When Tl2MoF6 (P-3m1) is calculated with r²SCAN+U, the nearest neighbours (Mo–F) is 1.97 Å and the nearest neighbours (Tl–F) is 2.87 Å.